Simulation summary

Within r²SCAN, ordered Li₄Sn₀.₅Si₀.₅ (P4/m, tetragonal) (element: Li) is found to have a binding energy of the loosest Li atom of 0.59 eV, a voltage for the loosest Li atom of 0.59 V, a volume that the loosest Li atom takes up of 6.6 Å³ and a change of the cell's net moment with one Li atom removed of 0.00 μB.